Computed values

OH-terminated amorphous SiO2 (4.1 OH nm⁻²), MoCl5 adsorbed on a full inhibitor layer of butylphosphonic acid (bound by BuPO3H2 + OH* → PC4H10O3* + H2O; 3.4 per nm²), 1.45 nm² of surface per supercell / transition-state theory on rev-vdW-DF2//r2SCAN+rVV10 (remark: not checked against measurements; one patch of a glass that a learned potential made; the slab has a lower form; with estimated vibrations) / log10 of the rate constant of molecular desorption in s⁻¹ (250 °C): 12.9